| crystal | system | method | Hirshfeld charge of the In atom (in the second atomic layer) [e] | Hirshfeld charge of the In atom (in the third atomic layer (between the dimer rows)) [e] | Hirshfeld charge of the In atom (in the fourth atomic layer (between the dimer rows)) [e] | Hirshfeld charge of the In atom (in the fourth atomic layer (under a dimer row)) [e] | Hirshfeld charge of the In atom (in the sixth atomic layer) [e] | Hirshfeld charge of the In atom (in the ninth atomic layer) [e] |
|---|---|---|---|---|---|---|---|---|
| clean silicon (001)-2×1 with an phosphorus top layer | neutral In atom on Si's site, cell area 2.36 nm² | r2SCAN+rVV10 | 0.18 | 0.08 | 0.08 | 0.06 | 0.08 | 0.08 |